Simulation summary

zinc germanium nitride in #156 by DFT-PBE → density 5.752 g/cm³, mean distance to the nearest neighbour 1.899 Å, lattice constant a 3.214 Å, lattice constant c 5.358 Å, shortest distance from Zn to another atom 1.982 Å
SnSi2 in #156 by DFT-PBE → density 3.828 g/cm³, mean distance to the nearest neighbour 2.489 Å, lattice constant a 4.146 Å, lattice constant c 10.19 Å, mean distance from the Sn site to its 4 nearest neighbours 2.585 Å
PbSi2C2Sn in #156 by DFT-PBEsol → density 6.478 g/cm³, mean distance to the nearest neighbour 2.098 Å, lattice constant a 3.246 Å, lattice constant c 11.40 Å, mean distance from the Pb site to its 3 nearest neighbours 3.172 Å
Ge3C in #187 by DFT-PBEsol → density 5.493 g/cm³, mean distance to the nearest neighbour 2.114 Å, lattice constant a 3.600 Å, lattice constant c 12.39 Å, mean distance from the C site to its 4 nearest neighbours 2.033 Å
Ta2O5 in Pbam by DFT-PBE → density 5.880 g/cm³, mean distance to the nearest neighbour 1.874 Å, lattice constant a 5.754 Å, lattice constant b 12.03 Å, lattice constant c 3.606 Å, shortest distance from Ta to another atom 1.829 Å [measured: Ta2O5 (phase not stated): density 7.8 g/cm³]
Mg3CuS4 in #187 by DFT-PBEsol → density 2.760 g/cm³, mean distance to the nearest neighbour 2.444 Å, lattice constant a 4.232 Å, lattice constant c 10.26 Å, mean distance from the Cu site to its 5 nearest neighbours 2.451 Å
TiMoGe in R3m by DFT-PBE → density 6.732 g/cm³, mean distance to the nearest neighbour 2.586 Å, lattice constant a 4.198 Å, mean distance from the Ge site to its 6 nearest neighbours 2.586 Å
Ag2In2SeTe3 in Amm2 by DFT-PBEsol → density 5.948 g/cm³, mean distance to the nearest neighbour 2.677 Å, lattice constant a 9.016 Å, lattice constant b 8.938 Å, lattice constant c 12.57 Å
SnSi7 in #25 by DFT-PBEsol → density 3.037 g/cm³, mean distance to the nearest neighbour 2.378 Å, lattice constant a 3.932 Å, lattice constant b 7.880 Å, lattice constant c 5.565 Å, mean distance from the Sn site to its 4 nearest neighbours 2.550 Å
ST12 carbon by DFT-PBEsol → density 3.591 g/cm³, mean distance to the nearest neighbour 1.566 Å, lattice constant a 3.785 Å, lattice constant c 4.652 Å, shortest distance from C to another atom 1.566 Å [measured: C (phase not stated): density 2200 kg/m³ (293 K, solid carbon)]
Rb2PbSnI6 in #123 by DFT-PBE → density 4.107 g/cm³, mean distance to the nearest neighbour 3.409 Å, lattice constant a 6.337 Å, lattice constant c 12.67 Å, mean distance from the Rb site to its 12 nearest neighbours 4.481 Å
Al2MnCo in #123 by DFT-PBE → density 5.641 g/cm³, mean distance to the nearest neighbour 2.496 Å, lattice constant a 2.815 Å, lattice constant c 6.233 Å, mean distance from the Co site to its 12 nearest neighbours 2.580 Å
NbW2MoSe8 in #187 by r²SCAN+rVV10 → density 7.821 g/cm³, mean distance to the nearest neighbour 2.547 Å, lattice constant a 3.341 Å, lattice constant c 26.10 Å, mean distance from the Se site to its 3 nearest neighbours 2.547 Å
Ga4ISe2S in #8 by DFT-PBE (remark: doubtful) → density 4.365 g/cm³, lattice constant c 8.336 Å, β of the conventional cell 131.8 °, mean distance from the Ga site to its first shell of neighbours 3.303 Å
Ti2SeTe3 in #11 by r²SCAN+D3(BJ) → density 5.860 g/cm³, mean distance to the nearest neighbour 2.688 Å, lattice constant a 6.441 Å, lattice constant b 3.698 Å, lattice constant c 13.44 Å, β of the conventional cell 99.29 °
Al2InGaO6 in #164 by DFT (LDA) → density 5.549 g/cm³, mean distance to the nearest neighbour 1.900 Å, lattice constant a 3.139 Å, lattice constant c 11.73 Å, mean distance from the Al site to its 5 nearest neighbours 1.844 Å
ThZn4C4 in I4/m by DFT-r2SCAN → density 7.734 g/cm³, mean distance to the nearest neighbour 2.117 Å, lattice constant a 8.286 Å, lattice constant c 3.387 Å, mean distance from the Zn site to its 4 nearest neighbours 2.095 Å
ScSnInC2 in P-4m2 by DFT-PBE → density 4.806 g/cm³, mean distance to the nearest neighbour 2.426 Å, lattice constant a 4.126 Å, mean distance from the Sn site to its 4 nearest neighbours 2.309 Å
Co2AlNi in #47 by DFT-PBE → density 7.405 g/cm³, mean distance to the nearest neighbour 2.489 Å, lattice constant a 2.601 Å, lattice constant b 3.435 Å, lattice constant c 5.108 Å, mean distance from the Al site to its 12 nearest neighbours 2.543 Å
HfRu3Nb2N6 in #156 by DFT-PBEsol → density 10.14 g/cm³, mean distance to the nearest neighbour 2.103 Å, lattice constant a 3.165 Å, lattice constant c 14.18 Å, mean distance from the Ru site to its 6 nearest neighbours 2.156 Å
HfFe in #187 by DFT-PBE → density 11.62 g/cm³, mean distance to the nearest neighbour 2.673 Å, lattice constant a 3.135 Å, lattice constant c 3.934 Å, mean distance from the Fe site to its 12 nearest neighbours 2.904 Å
Fe5MnO8 in F-43m by DFT-PBE → density 5.138 g/cm³, mean distance to the nearest neighbour 1.941 Å, lattice constant a 8.422 Å, mean distance from the Mn site to its 4 nearest neighbours 1.900 Å
GeSSe in #156 by PBE+D3(BJ) → density 4.891 g/cm³, mean distance to the nearest neighbour 2.495 Å, lattice constant a 3.501 Å, lattice constant c 11.75 Å, mean distance from the Ge site to its 6 nearest neighbours 2.495 Å [measured: GeSSe (α): density 4 g/cm³]
CoNi2Si6 in #63 by DFT (LDA) → density 5.082 g/cm³, mean distance to the nearest neighbour 2.289 Å, lattice constant a 5.316 Å, lattice constant b 15.96 Å, lattice constant c 5.312 Å
ScCoGa5 in #123 by DFT-PBE → density 6.587 g/cm³, mean distance to the nearest neighbour 2.575 Å, lattice constant a 4.146 Å, lattice constant c 6.637 Å, mean distance from the Sc site to its 12 nearest neighbours 2.904 Å
tetragonal calcium carbide by DFT-PBE → density 2.207 g/cm³, mean distance to the nearest neighbour 1.696 Å, lattice constant a 3.885 Å, lattice constant c 6.393 Å, mean distance from the Ca site to its 10 nearest neighbours 2.768 Å [measured: density 2.27 g/cm³, a = 3.87, c = 6.37 Å (C11, CaC2 type, form stable below 480 C)]
delafossite CuYO2 in #166 by DFT-PBEsol → density 5.081 g/cm³, mean distance to the nearest neighbour 1.922 Å, lattice constant a 3.512 Å, lattice constant c 16.93 Å, mean distance from the Y site to its 6 nearest neighbours 2.268 Å [measured: a = 3.533, c = 17.136 Å (delafossite)]
Li8VO6 in #148 by DFT-PBEsol → density 2.783 g/cm³, mean distance to the nearest neighbour 1.911 Å, lattice constant a 5.318 Å, lattice constant c 14.79 Å, mean distance from the V site to its 6 nearest neighbours 1.976 Å
MgCu3S3Se in #6 by DFT-PBE → density 4.079 g/cm³, mean distance to the nearest neighbour 2.298 Å, lattice constant a 6.360 Å, lattice constant b 3.780 Å, lattice constant c 6.607 Å, β of the conventional cell 91.01 °
L12 PdCu3 in Pm-3m, -1.5% biaxial strain in the (001) plane by DFT-PBEsol → density 10.20 g/cm³, mean distance to the nearest neighbour 2.546 Å, shortest distance from Pd to its first shell of neighbours 2.546 Å, longest distance from Pd to its first shell of neighbours 2.592 Å, strain normal to the (001) plane 2.014 %
WSe3 in P4/mbm by DFT (LDA) → density 5.418 g/cm³, mean distance to the nearest neighbour 2.292 Å, lattice constant a 11.43 Å, lattice constant c 3.951 Å, mean distance from the Se site to its first shell of neighbours 2.782 Å
Ba2HfZrAs4 in P4mm by DFT-PBEsol → density 5.871 g/cm³, mean distance to the nearest neighbour 2.694 Å, lattice constant a 5.010 Å, lattice constant c 9.512 Å, mean distance from the As site to its first shell of neighbours 2.599 Å